Simulation summary

ruthenium aluminide in Pm-3m, kink in a step parallel to the [1-11] direction on the (110) facet, unreconstructed, from the vicinal (6 5 -2) surface with kinks 8.6 Å apart and terraces 8.0 Å wide, the sort of kink that has 0.5 more Al atoms than the crystal and its terraces would have / PBEsol / total coordination deficit per kink relative to the straight step (r_cut = 3.09 Å) 1.33